Computed values

At the HSE06 hybrid DFT level, V4SiSb2 in I4/mcm shows a theoretical E_gap of 0.0 eV.

At the HISS level, a (100) slab of AlMg2NaS4 in I-42m, No. 121 (15.0 Å film) shows a theoretical E_gap of 3.6 eV.

At the B1WC level, Na4K2Cs2Te3Se in Pm, No. 6 shows a theoretical E_gap of 2.7 eV.

At the HISS level, Cr2MnZnF8 in C2/m (remark: not the ground state) shows a theoretical E_gap of 4.3 eV.